Task: estimate the PBE0-D3(BJ)//ωB97X-D3(BJ) result for the gas-phase formation of PtH(CH₂CHCH₂) and CH₂CHCH₂SiH₂SiH₃ from Pt(CH₂CHCH₂)₂ and Si₂H₆ via ligand exchange (remark: not checked against measurements; a lower saddle may exist).
Answer: H(TS) − ΣH(isolated starting reactants) at 298 K for step 2 of 2 on the singlet path 47.7 kJ/mol

Q: What does PBE0-D3(BJ)//ωB97X-D3(BJ) give for the gas-phase reaction CoCp(CO)2 + SiF(OSiH3)3 → CoF(CO)2 + Si(OSiH3)3(cyclo[CHCHCHCHCH]) (second reactant: a molecular model of a fluoride; surface modeled: silica) (remark: not checked against measurements; another of the model's groups binds in the highest saddle, which may lie too low)?
A: The H(TS) − ΣH(isolated starting reactants) at 298 K for step 1 of 2 on the singlet path is 201.7 kJ/mol.

Task: estimate the r2SCAN-D4//ωB97X-D3(BJ) result for the gas-phase ligand exchange Rh(MeCp)(chd) + AlCl3 → Rh(chd)Cl + Al(MeCp)Cl2 (chd: 1,3-cyclohexadiene) (remark: not checked against measurements; one step's saddle wasn't found in DFT).
Answer: H(TS) − ΣH(isolated starting reactants) at 298 K for step 1 of 2 on the singlet path -24.1 kJ/mol